formula  case  functional  remark  lowest barrier for a single proton hop to another O in the +1 charge state [eV]
low-density amorphous InGaZnO4 (mass density 4.75 g/cm³) containing an H_i defect  avg. of 3 sites, 1 Ga + 1 Zn around the O of the OH group  HSE  a learned potential made the glass; not checked against measurements  0.84